[harmonic transition-state theory on optB88-vdW//rev-vdW-DF2] reaction PhEt* → cyclo[C(CHCH3)CHCHCHCHCH]* + H* on Ru(10-11), PhEt: ethylbenzene (remark: the same calculation in rev-vdW-DF2 missed its lab check on barriers): log10 k_fwd (s⁻¹) at 200 °C = 12.0, log10 k_fwd (s⁻¹) at 300 °C = 12.2, log10 k_fwd (s⁻¹) at 400 °C = 12.4, lg(k_rev/s⁻¹) at 300 °C, site-normalised, unit coverages = 6.0, log10 of the reactive sticking probability at 300 °C = 0.0